Calculated properties

Task: estimate the GGA-PBEsol result for the band of the Si-O stretch of O bonded to Hf and Si (mixed with the Hf-O stretch of O bonded to Hf and Si; motion of the slab's own bonds; one mode per cell) at the reacting site after the step O-H* + HfCp(NMe2)3 → O-Hf(C5H5)(NMe2)2* + HNMe2 on α-cristobalite SiO₂(101) with a single-silanol density of 4.9 nm⁻² (1.6 nm² surface cell) (remark: such values missed their lab check in r2SCAN+rVV10; the product may have lower forms).
Answer: harmonic frequency 1018 1/cm

Task: estimate the GGA-PBEsol result for the band of the antisymmetric Si-H stretch of SiH3 bonded to Ge (2 modes per cell) at the reacting site after the step SiH4(g) → SiH3* + H* (at the two atoms of one dimer (bare Ge and bare Ge)) on Si(001)-2×1 with adsorbed H on all spectator sites (2.4 nm² surface cell) (remark: the product may have lower forms).
Answer: harmonic vibrational frequency (intensity-weighted average) 2152 1/cm